Simulation summary

HISS + transition-state theory with a kT/h prefactor run on regular Si-O bond in the near-interface region of SiO2 on the polar surfaces of the 4H polytype of SiC (model 3), 0.2 Å into the amorphous SiO2 from interface 1, the Si face, (0001), of 4H-SiC against SiO2, total charge 0, reaction: Si-O + H2O → Si-OH + H-O (remark: one path at one site in one model; a route with other bond changes is lower; an end point may not be fully relaxed; HSE06 and r2SCAN have different tops; r2SCAN's zero-point terms may not suit the hybrids; not checked against measurements) finished: log10 k_f (k_f in s⁻¹, ZPE-corrected) at 125 °C = -6.2, log10 k_f (k_f in s⁻¹, ZPE-corrected) at 400 °C = 1.8, base-10 logarithm of the reverse rate constant (s⁻¹) including zero-point energy at 125 °C = -9.4, base-10 logarithm of the reverse rate constant (s⁻¹) including zero-point energy at 400 °C = -0.1